DD-PBE0 on HSE06 geometries run on ferroelectric orthorhombic hafnium dioxide, oxygen interstitial (O_i), charge -1, spin 1/2, about C1 symmetry, nucleus: Hf with 8 O at 2.05 to 2.32 Å, 4.31 Å from the atom with the most spin (remark: this charge is never the stable one; the electron may be partly the host's own; the isotropic part lacks core polarization) finished: A_iso(¹⁷⁷Hf) = 9.88 MHz, ¹⁷⁷Hf dipolar HFC A_dip (A∥ = A_iso + 2A_dip) = 4.01 MHz